Computed values

* calcium gallate in Pna2<sub>1</sub>, (110)-oriented surface: r2SCAN meta-GGA (remark: may be polar) γ<sub>surf</sub> 1.31 J m-2
* manganese tin hydride (Mn<sub>3</sub>SnH) in Pm-3m, (100)-oriented surface: r2SCAN meta-GGA γ<sub>surf</sub> 1.29 J m-2
* filled skutterudite Co<sub>4</sub>SnSb<sub>12</sub>, (100)-oriented surface, spin-restricted: r2SCAN meta-GGA γ<sub>surf</sub> 0.71 J m-2
* lead tin telluride (Pb<sub>4</sub>SnTe<sub>5</sub>) in R-3m, (10-17)-oriented surface: r2SCAN+rVV10 γ<sub>surf</sub> 0.38 J m-2
* yttrium tungsten oxide (Y<sub>2</sub>W<sub>2</sub>O<sub>7</sub>) in R3m, (0001)-oriented surface: r2SCAN meta-GGA γ<sub>surf</sub> 1.21 J m-2
* gold silicide (AuSi) in Cmcm, (021)-oriented surface: r2SCAN meta-GGA γ<sub>surf</sub> 0.68 J m-2
* Cu2Ga2Te3Se in C2, (20-1) surface: r2SCAN+rVV10 γ<sub>surf</sub> 0.57 J m-2
* CsSbAsS<sub>4</sub> in P-1, (100)-oriented surface: r2SCAN+rVV10 γ<sub>surf</sub> 0.27 J m-2
* Mg<sub>2</sub>CoZn<sub>3</sub> intermetallic in R-3m, (02-21)-oriented surface: r2SCAN meta-GGA γ<sub>surf</sub> 1.25 J m-2
* CsCl-type RhBe, (210)-oriented surface: DFT (PBEsol) γ<sub>surf</sub> 2.76 J m-2
* AsIO<sub>5</sub> in C2/c, (11-1)-oriented surface: r2SCAN meta-GGA (remark: may be polar) γ<sub>surf</sub> 0.19 J m-2
* anatase titanium dioxide, (100)-oriented surface: r2SCAN meta-GGA γ<sub>surf</sub> 0.77 J m-2; vs lab value: TiO2 (anatase, I41/amd): mean surface energy = 0.74 J/m² (anhydrous surface)
* tin telluride (Sn<sub>3</sub>Te<sub>4</sub>) in Pm-3m, (310)-oriented surface: r2SCAN meta-GGA (remark: perhaps lowered by a distortion) γ<sub>surf</sub> 0.08 J m-2
* zinc zirconium niobium oxide (ZnZrNb<sub>2</sub>O<sub>8</sub>) in P2, (11-1)-oriented surface: r2SCAN meta-GGA γ<sub>surf</sub> 1.05 J m-2
* permingeatite (Cu<sub>3</sub>SbSe<sub>4</sub>), (111)-oriented surface: r2SCAN meta-GGA γ<sub>surf</sub> 0.32 J m-2
* zirconium rhodium germanide (ZrRh<sub>6</sub>Ge<sub>4</sub>) in P-6m2, (20-21)-oriented surface: r2SCAN meta-GGA γ<sub>surf</sub> 1.62 J m-2